{"compound": "scotlandite (PbSO3)", "system": "(010) slab, film thickness 10.6 Å", "method": "PBEsol", "ionization potential [eV]": 6.13}
{"compound": "NbTiO4", "space_group": "Cmmm", "system": "(010) slab, film thickness 13.4 Å", "method": "r²SCAN", "N(E) within ~0.2 eV of EF [states/eV per atom]": 0.556}
{"compound": "GeSi2N4", "space_group": "P2_1/m", "system": "neutral copper interstitial, cell size N_atoms = 28", "method": "PW91", "remark": "doubtful: the moment doesn't fit the electron count, so bands are partly filled on this k-mesh", "calculated maximum gap around the Fermi energy [eV]": 1.732, "calculated ε(lowest unoccupied) − ε(highest occupied) [eV]": 0.000}
{"compound": "MoNbSe4", "space_group": "P-6m2", "system": "vanadium atom occupying a molybdenum lattice site, 1 of 4 replaced", "method": "optB88-vdW", "remark": "doubtful: the cells may differ in a second way, such as a distortion that only some of them made, so their differences needn't come from the stated change", "N(E) within ~0.4 eV of EF [states/eV per atom]": 0.510}
{"compound": "SrCaBr3Cl", "space_group": "R3m", "method": "MACE-MPA-0 (machine-learned potential)", "highest zone-center phonon frequency of the computed cell [cm⁻¹]": 168.3}
{"compound": "chalcopyrite InAgS2", "space_group": "I-42d", "system": "(110) slab, film thickness 6.3 Å", "method": "PET-OMAD-S (machine-learned potential)", "surface energy [J m-2]": 0.40}
{"compound": "GeSiO4", "space_group": "Cmmm", "system": "(010) slab, film thickness 9.2 Å", "method": "PBE", "surface energy [J m-2]": 1.02}
{"compound": "Al4NiPt3", "space_group": "R3", "method": "PBEsol", "length of lattice vector a [Å]": 6.805, "unit cell dimension c [Å]": 8.315}
{"compound": "AgLi4Cl5", "space_group": "R-3m", "system": "mercury atom occupying a lithium lattice site (site 2 of 2), 1 of 12 replaced", "method": "PET-OMat-S (machine-learned potential)", "substitution energy [eV]": 3.78}
{"compound": "PdSeS", "space_group": "Pca21", "method": "PET-MAD-S 1.6 (machine-learned potential)", "V/N [A^3/atom]": 21.2}
{"compound": "ZnSiTe3", "space_group": "R3m", "system": "two-dimensional structure, 3 layers thick", "method": "WC", "remark": "doubtful", "work function φ [eV]": 4.66}
{"compound": "GeSi3", "space_group": "R3m", "system": "(11-20) slab, 5.8 Å slab, dangling bonds saturated with H", "method": "PBEsol", "E_vac − E_CBM [eV]": 3.37}